Computed values

rhombohedral Ni3Pd3S8 [R-3m]; HSE06; theoretical bandgap energy: 0.00 eV
rhombohedral K3BiPu3Se8 [R-3m]; HSE06; theoretical bandgap energy: 0.00 eV
monoclinic KNaFeBr4 [P2_1]; HSE06; theoretical bandgap energy: 3.62 eV
orthorhombic Cs2Ag2ZrS4 [C222]; HSE06; theoretical bandgap energy: 3.08 eV